First-principles data

## RuCl2 adsorbed on Ru(0001)
rev-vdW-DF2 results
q<sub>ads</sub> (Bader): -0.51 e
work function change upon adsorption at one adsorbate per 1.02 nm²: -0.13 eV
highest-frequency harmonic mode of the adsorbate: 322 1/cm

## adsorbed SiCl<sub>2</sub>CH<sub>3</sub> on Si-terminated TaSi<sub>2</sub>(10-12)
rev-vdW-DF2 results
q<sub>ads</sub> (Bader): -0.36 e
work function change upon adsorption at one adsorbate per 1.53 nm²: 0.29 eV
highest-frequency harmonic mode of the adsorbate: 3029 1/cm

## BI<sub>2</sub> on B-precovered Mo(110) (23.2 B/nm²), cell cross-section 1.12 nm^2
rev-vdW-DF2 results
q<sub>ads</sub> (Bader): 0.02 e
Δφ on adsorption: -0.59 eV
highest-frequency harmonic mode of the adsorbate: 735 1/cm

## TaF5 adsorbed on amorphous HfO2 with 6.7 OH per nm², coverage 0.84 per nm², intact
r²SCAN+rVV10 results
remark: one small patch, and a learned potential made the glass
adsorbate net charge from Bader analysis: -0.25 e
adsorption-induced vacuum level shift: 0.92 eV

## pyridine adsorbed on bare Rh(111), coverage 1.01 per nm², intact
r²SCAN+rVV10 results
adsorbate net charge from Bader analysis: -0.33 e
ΔΦ: -0.78 eV

## AlHMe2 adsorbed on amorphous SiO2 with 4.1 OH per nm², molecular adsorption, coverage 0.69 nm⁻²
r²SCAN+rVV10 results
remark: one small patch, and a learned potential made the glass; the surface is metastable, as it has a lower form; at best metastable, as a reacted form is lower in r2SCAN+rVV10
adsorbate net charge from Bader analysis: 0.07 e
adsorption-induced vacuum level shift: 0.47 eV

## Sn(NMe2)4 adsorbed on bare Si(100), with buckled dimers (p(2×2)), coverage 0.85 per nm², intact
r²SCAN+rVV10 results
remark: at best metastable, as a reacted form is lower in r2SCAN+rVV10
adsorbate net charge from Bader analysis: -0.17 e
adsorption-induced vacuum level shift: -1.15 eV

## (di-sec-butylamino)silane adsorbed on hydroxylated α-Al2O3(0001), with 15.3 bridging OH per nm², coverage 0.73 per nm², intact
r²SCAN+rVV10 results
adsorbate net charge from Bader analysis: 0.00 e
adsorption-induced vacuum level shift: 0.32 eV

## CHNH* on Si-terminated C54-TiSi<sub>2</sub>(111)
rev-vdW-DF2 results
q<sub>ads</sub> (Bader): -1.58 e
work function change upon adsorption at one adsorbate per 1.36 nm²: -0.26 eV
highest-frequency harmonic mode of the adsorbate: 3373 1/cm

## Ir(cyclo[C(CHCH3)CHCHCHCH]) adsorbed on Ir(211)
rev-vdW-DF2 results
q<sub>ads</sub> (Bader): -0.12 e
work function change upon adsorption at one adsorbate per 1.09 nm²: -1.10 eV
highest-frequency harmonic mode of the adsorbate: 3108 1/cm

## WCl on the (110) surface of tungsten
rev-vdW-DF2 results
remark: some starts fell apart, so it may be short-lived
q<sub>ads</sub> (Bader): -0.19 e
work function change upon adsorption at one adsorbate per 1.14 nm²: 0.43 eV
highest-frequency harmonic mode of the adsorbate: 367 1/cm

## VO(OiPr)3 adsorbed on bare Cu(111), coverage 0.67 per nm², intact
r²SCAN+rVV10 results
adsorbate net charge from Bader analysis: -0.15 e
ΔΦ: -1.06 eV

## chain-C6 adsorbed on Al/Co-terminated CoAl(110), chain-C6: a chain of bare carbon atoms
rev-vdW-DF2 results
q<sub>ads</sub> (Bader): -1.86 e
work function change upon adsorption at one adsorbate per 0.91 nm²: 0.21 eV
highest-frequency harmonic mode of the adsorbate: 1844 1/cm

## CHF<sub>3</sub> adsorbed on 4H-SiC(0001) with monolayer OH termination of the top Si atoms, molecular adsorption, coverage 1.02 nm⁻²
r²SCAN+rVV10 results
remark: an idealized termination
adsorbate net charge from Bader analysis: -0.01 e
adsorption-induced vacuum level shift: 0.46 eV

## MoO<sub>2</sub>Cl<sub>2</sub> adsorbate on the clean (111) surface of nickel, molecular adsorption, coverage 1.20 nm⁻²
r²SCAN+rVV10 results
remark: at best metastable, as a reacted form is lower in r2SCAN+rVV10
adsorbate net charge from Bader analysis: -1.05 e
ΔΦ: 0.35 eV
adsorbate spin magnetic moment from Hirshfeld partitioning (absolute value): 0.68 μB

## InCl3 adsorbed on bare anatase TiO2(101), coverage 0.86 per nm², intact
r²SCAN+rVV10 results
adsorbate net charge from Bader analysis: -0.01 e
adsorption-induced vacuum level shift: 0.53 eV

## CO<sub>2</sub> on bare beta-Ga<sub>2</sub>O<sub>3</sub>(010), molecular adsorption, coverage 0.73 nm⁻²
r²SCAN+rVV10 results
remark: the surface is metastable, as it has a lower form
adsorbate net charge from Bader analysis: -0.15 e
adsorption-induced vacuum level shift: 0.12 eV

## cyclo[C(CCH<sub>2</sub>)CCHCHCH](ads) on NiSi(111), Ni/Si-terminated
rev-vdW-DF2 results
q<sub>ads</sub> (Bader): -2.86 e
work function change upon adsorption at one adsorbate per 1.16 nm²: -0.68 eV
highest-frequency harmonic mode of the adsorbate: 3130 1/cm

## 1,2,4-triazole adsorbed on TiN(111), with a full layer of NH in the places of the next N, molecular adsorption, coverage 1.08 nm⁻²
r²SCAN+rVV10 results
remark: an idealized termination
adsorbate net charge from Bader analysis: -0.03 e
ΔΦ: 1.07 eV

## CHNH adsorbed on Mo/Si-terminated tetragonal MoSi2(110)
rev-vdW-DF2 results
q<sub>ads</sub> (Bader): -1.48 e
work function change upon adsorption at one adsorbate per 1.25 nm²: -0.36 eV
highest-frequency harmonic mode of the adsorbate: 3371 1/cm

## adsorbed CNH on Si-terminated NbSi<sub>2</sub>(10-12)
rev-vdW-DF2 results
q<sub>ads</sub> (Bader): -2.15 e
work function change upon adsorption at one adsorbate per 1.53 nm²: -0.21 eV
highest-frequency harmonic mode of the adsorbate: 3332 1/cm